Computed values

formula & symmetry & functional & shortest distance from As to its first shell of neighbours [Å] & longest distance from As to its first shell of neighbours [Å] \\
\hline
Al4As6Ga3P & Cm, no. 8 & DFT (PBE) & 2.471 & 2.498 \\
In5P3As2 & Cm & r2SCAN meta-GGA & 2.626 & 2.640 \\
Al8As10GaIn & Cm, no. 8 & DFT (PBE) & 2.457 & 2.646 \\
As3Ga6NPSb & Cm, no. 8 & DFT (PBE) & 2.417 & 2.479 \\
AlAs6Ga3In2 & Cm, no. 8 & DFT (PBEsol) & 2.427 & 2.624 \\